When polar orthorhombic (Pca21) ZrO2 with Sr on 6.25% of the cation sites and Ta on 12.5% of the cation sites (stress-free, one quasi-random Zr26Ta4Sr2O64 cell, uniform polarization reversal with the polar and spacer layers swapping roles) is calculated with r2SCAN+rVV10, the mean anion–cation relative displacement is 0.528 Å and the mean effective charge of an anion over its switching displacement is -1.99 e. When (Sr, Si)-codoped w-GaN with Sr on 4.17% and Si on 4.17% of cation sites (no applied stress, one quasirandom Ga₄₄Sr₂Si₂N₄₈ supercell, single-domain homogeneous reversal by way of the h-BN-type structure) is calculated with r2SCAN+rVV10, the mean anion–cation relative displacement is 1.283 Å and the mean effective charge of an anion over its switching displacement is -2.97 e. We ran r2SCAN+rVV10 on polar orthorhombic HfO₂ (space group Pca2_1) with 3.12% of the cations replaced by Mg and 6.25% by Nb (unstressed, one Hf₂₉Nb₂MgO₆₄ SQS, uniform polarization inversion, SA-type oxygen displacement across the cation planes, Pbcm structure on the path) and found that its mean anion–cation relative displacement is 0.693 Å and its mean effective charge of an anion over its switching displacement is -2.03 e. We ran r2SCAN+rVV10 on polar orthorhombic (Pca21) Hf₀.₇₅Zr₀.₂₅O₂ with La on 12.5% of the cation sites and compensating vacancies on 3.12% of the O sites (zero stress, single Hf₂₁Zr₇La₄O₆₂ SQS cell, homogeneous polarization switching with polar and spacer layers interchanged) and found that its mean anion–cation relative displacement is 0.467 Å and its mean effective charge of an anion over its switching displacement is -1.95 e. When Y-doped polar orthorhombic HfO₂ (Pca2₁) with Y on 12.5% of cation sites, compensating vacancies on 3.12% of O sites, and the dopants filling adjacent cation planes normal to b in turn (zero stress, Hf₂₈Y₄O₆₂ supercell, homogeneous switching with the polar and spacer layers exchanging roles) is calculated with r2SCAN+rVV10, the mean anion–cation relative displacement is 0.479 Å and the mean effective charge of an anion over its switching displacement is -1.95 e. We ran r2SCAN+rVV10 on polar orthorhombic ZrO₂ (space group Pca2_1) with 6.25% of the cations replaced by Sr and 12.5% by Nb (unstressed, one Zr₂₆Nb₄Sr₂O₆₄ SQS, uniform polarization inversion, polar → tetragonal → reversed polar) (remark: the tetragonal structure is distorted) and found that its mean anion–cation relative displacement is 0.543 Å and its mean effective charge of an anion over its switching displacement is -1.98 e. We ran r2SCAN+rVV10 on polar orthorhombic (Pca21) HfO₂ with Nd on 6.25% of the cation sites and compensating vacancies on 1.56% of the O sites (Hf₃₀Nd₂O₆₃ SQS (one configuration), (111) film strained biaxially by +2%, collective polarization reversal, o-t-o path) (remark: the tetragonal structure is no minimum here, so the path may pass by others) and found that its mean anion–cation relative displacement is 0.492 Å and its mean effective charge of an anion over its switching displacement is -1.93 e. When polar orthorhombic (Pca21) HfO₂ with Sc on 6.25% of the cation sites and compensating vacancies on 1.56% of the O sites (Hf₃₀Sc₂O₆₃ SQS (one configuration), (001) film strained biaxially by +1%, collective polarization reversal, o-t-o path) is calculated with r2SCAN+rVV10 (remark: the tetragonal structure is distorted), the mean anion–cation relative displacement is 0.527 Å and the mean effective charge of an anion over its switching displacement is -1.91 e. When Sn-substituted Pca2₁ ZrO₂, 6.25% of cation sites (ε = -2% (biaxial), (001) film, Zr₃₀Sn₂O₆₄ SQS supercell, uniform P reversal, spacer and polar layers trading places) is calculated with r2SCAN+rVV10, the mean anion–cation relative displacement is 0.603 Å and the mean effective charge of an anion over its switching displacement is -2.03 e.